Computed values

Compound, Space group, Case, Functional, Longest distance from Re to its first shell of neighbours [Å], Strain normal to the (001) plane [%]
orthorhombic MoReS₂Te₂, Imm2, +2.4% isotropic strain within the (001) plane, DFT (r2SCAN), 2.349, -3.285